First-principles data

[r2SCAN meta-GGA] hexagonal Ga3 Mg2 Pd1 [P63/mmc, hexagonal]: mean Bader effective charge Q_B of Mg = 1.59 e, mean Bader effective charge Q_B of Pd = -1.51 e, mean Bader effective charge Q_B of Ga = -0.56 e
[r2SCAN meta-GGA] orthorhombic Ni1 Sn1 Tm1 [Pnma, orthorhombic]: mean Bader effective charge Q_B of Tm = 1.56 e, mean Bader effective charge Q_B of Ni = -0.88 e, mean Bader effective charge Q_B of Sn = -0.69 e
[r2SCAN+rVV10] monoclinic C4H6CuO6 [P21/c, monoclinic]: mean Bader effective charge Q_B of Cu = 1.30 e, mean Bader effective charge Q_B of H = 0.29 e, mean Bader effective charge Q_B of C = 1.09 e, mean Bader effective charge Q_B of O = -1.23 e
[r2SCAN meta-GGA] tetragonal Ca5 La1 [P4/mmm, tetragonal]: mean Bader effective charge Q_B of Ca = 0.33 e, mean Bader effective charge Q_B of La = -1.61 e
[r2SCAN+rVV10] rhombohedral Cl6 Li1 Na2 Tl1 [R3, rhombohedral]: mean Bader effective charge Q_B of Na = 0.88 e, mean Bader effective charge Q_B of Li = 0.91 e, mean Bader effective charge Q_B of Tl = 1.39 e, mean Bader effective charge Q_B of Cl = -0.68 e
[r2SCAN meta-GGA] FePtAs6 [C2/m]: mean Bader effective charge Q_B of Fe = 0.28 e, mean Bader effective charge Q_B of Pt = -0.38 e, mean Bader effective charge Q_B of As = 0.02 e
[r2SCAN meta-GGA] Sc4CoIr2Zn [R-3m]: mean Bader effective charge Q_B of Sc = 1.55 e, mean Bader effective charge Q_B of Co = -0.85 e, mean Bader effective charge Q_B of Ir = -2.37 e, mean Bader effective charge Q_B of Zn = -0.63 e
[r2SCAN meta-GGA] tetragonal Ge1 In1 Sr1 Zn2 [I4mm, tetragonal]: mean Bader effective charge Q_B of Sr = 1.38 e, mean Bader effective charge Q_B of Zn = -0.02 e, mean Bader effective charge Q_B of In = -0.41 e, mean Bader effective charge Q_B of Ge = -0.94 e
[r2SCAN+rVV10] Sr2MnTe3 [Pnma]: mean Bader effective charge Q_B of Sr = 1.50 e, mean Bader effective charge Q_B of Mn = 0.90 e, mean Bader effective charge Q_B of Te = -1.30 e
[r2SCAN+rVV10] monoclinic Ba3 Cu2 Sb4 [C2/m, monoclinic]: mean Bader effective charge Q_B of Ba = 1.28 e, mean Bader effective charge Q_B of Cu = -0.15 e, mean Bader effective charge Q_B of Sb = -0.88 e
[r2SCAN meta-GGA] hexagonal Ga1 Pt2 Sb1 [P-6m2, hexagonal]: mean Bader effective charge Q_B of Pt = -0.79 e, mean Bader effective charge Q_B of Ga = 0.79 e, mean Bader effective charge Q_B of Sb = 0.79 e
[r2SCAN meta-GGA] trigonal Ge1 Mg1 Se2 [P-3m1, trigonal]: mean Bader effective charge Q_B of Mg = 1.67 e, mean Bader effective charge Q_B of Ge = 0.75 e, mean Bader effective charge Q_B of Se = -1.21 e
[r2SCAN+U] cubic Fe1 O6 Pa1 Ra2 [Fm-3m, cubic]: mean Bader effective charge Q_B of Ra = 1.62 e, mean Bader effective charge Q_B of Fe = 1.92 e, mean Bader effective charge Q_B of Pa = 2.84 e, mean Bader effective charge Q_B of O = -1.33 e
[r2SCAN meta-GGA] tetragonal In1 Mg1 Y2 [P4/mmm, tetragonal]: mean Bader effective charge Q_B of Y = 1.24 e, mean Bader effective charge Q_B of Mg = -0.32 e, mean Bader effective charge Q_B of In = -2.16 e
[r2SCAN+rVV10] Ag2GaSe3 [Cc]: mean Bader effective charge Q_B of Ag = 0.36 e, mean Bader effective charge Q_B of Ga = 1.06 e, mean Bader effective charge Q_B of Se = -0.59 e
[r2SCAN meta-GGA] hexagonal In1 La3 Mg3 Pt2 [P-62m, hexagonal]: mean Bader effective charge Q_B of La = 1.34 e, mean Bader effective charge Q_B of Mg = 1.33 e, mean Bader effective charge Q_B of Pt = -2.55 e, mean Bader effective charge Q_B of In = -2.91 e
[r2SCAN meta-GGA] monoclinic Fe1 Ga2 Pt8 [C2/m, monoclinic]: mean Bader effective charge Q_B of Fe = 1.00 e, mean Bader effective charge Q_B of Pt = -0.37 e, mean Bader effective charge Q_B of Ga = 0.96 e
[r2SCAN meta-GGA] KSbO3-type Bi3Ir3O11: mean Bader effective charge Q_B of Bi = 2.02 e, mean Bader effective charge Q_B of Ir = 1.84 e, mean Bader effective charge Q_B of O = -1.05 e
[r2SCAN meta-GGA] orthorhombic Ag2 Ca1 Zn1 [Cmcm, orthorhombic]: mean Bader effective charge Q_B of Ca = 1.42 e, mean Bader effective charge Q_B of Ag = -0.63 e, mean Bader effective charge Q_B of Zn = -0.16 e
[r2SCAN meta-GGA] monoclinic Cu2 Ni5 Zn2 [C2/m, monoclinic]: mean Bader effective charge Q_B of Ni = -0.11 e, mean Bader effective charge Q_B of Cu = -0.02 e, mean Bader effective charge Q_B of Zn = 0.28 e
[r2SCAN meta-GGA] cubic Al1 Cu1 Hf1 Ni1 [F-43m, cubic]: mean Bader effective charge Q_B of Hf = 1.51 e, mean Bader effective charge Q_B of Ni = -1.52 e, mean Bader effective charge Q_B of Cu = -1.10 e, mean Bader effective charge Q_B of Al = 1.12 e
[r2SCAN meta-GGA] L21 Pd2HfSn: mean Bader effective charge Q_B of Pd = -0.95 e, mean Bader effective charge Q_B of Hf = 1.74 e, mean Bader effective charge Q_B of Sn = 0.16 e
[r2SCAN meta-GGA] La5AgSi2 [I4/mcm]: mean Bader effective charge Q_B of La = 1.00 e, mean Bader effective charge Q_B of Ag = -1.76 e, mean Bader effective charge Q_B of Si = -1.63 e
[r2SCAN meta-GGA] monoclinic Ga2 Ni1 Pd1 [P21, monoclinic]: mean Bader effective charge Q_B of Ni = -0.25 e, mean Bader effective charge Q_B of Pd = -0.63 e, mean Bader effective charge Q_B of Ga = 0.44 e
[r2SCAN+rVV10] trigonal Br1 H2 Y1 [P-3m1, trigonal]: mean Bader effective charge Q_B of Y = 1.98 e, mean Bader effective charge Q_B of H = -0.65 e, mean Bader effective charge Q_B of Br = -0.67 e
[r2SCAN meta-GGA] Ba2ZnSn2 [C2/m]: mean Bader effective charge Q_B of Ba = 1.19 e, mean Bader effective charge Q_B of Zn = -0.22 e, mean Bader effective charge Q_B of Sn = -1.07 e
[r2SCAN meta-GGA] monoclinic Ga8 Pd2 Pt1 [C2/m, monoclinic]: mean Bader effective charge Q_B of Pd = -0.72 e, mean Bader effective charge Q_B of Pt = -1.27 e, mean Bader effective charge Q_B of Ga = 0.34 e
[r2SCAN+rVV10] Na3Ce2VSe6 [C2/m]: mean Bader effective charge Q_B of Na = 0.86 e, mean Bader effective charge Q_B of Ce = 1.83 e, mean Bader effective charge Q_B of V = 1.30 e, mean Bader effective charge Q_B of Se = -1.26 e
[r2SCAN meta-GGA] rhombohedral Am6 Mo1 O12 [R-3, rhombohedral]: mean Bader effective charge Q_B of Am = 2.08 e, mean Bader effective charge Q_B of Mo = 2.74 e, mean Bader effective charge Q_B of O = -1.27 e
[r2SCAN meta-GGA] tetragonal Cu1 Ga2 Sr1 Zn1 [I-4m2, tetragonal]: mean Bader effective charge Q_B of Sr = 1.37 e, mean Bader effective charge Q_B of Cu = -0.38 e, mean Bader effective charge Q_B of Zn = -0.17 e, mean Bader effective charge Q_B of Ga = -0.41 e
[r2SCAN meta-GGA] monoclinic Cr1 Na1 O8 Se2 [C2/m, monoclinic]: mean Bader effective charge Q_B of Na = 0.91 e, mean Bader effective charge Q_B of Cr = 1.96 e, mean Bader effective charge Q_B of Se = 2.99 e, mean Bader effective charge Q_B of O = -1.11 e
[r2SCAN meta-GGA] monoclinic Ag1 La8 Mg2 [C2/m, monoclinic]: mean Bader effective charge Q_B of La = 0.36 e, mean Bader effective charge Q_B of Mg = -0.64 e, mean Bader effective charge Q_B of Ag = -1.61 e